DFT results

NbSe5, sheet; DFT (r2SCAN); D(E) averaged from about 0.4 eV below to about 0.4 eV above EF: 0.325 states/eV per atom
MgHf5Ir6 (C2/m, No. 12), Ru substituting for Ir (next to 6 Hf, 4 Ir and 2 Mg), 1 in 12; SCAN+rVV10; D(E) averaged from about 0.4 eV below to about 0.4 eV above EF: 0.456 states/eV per atom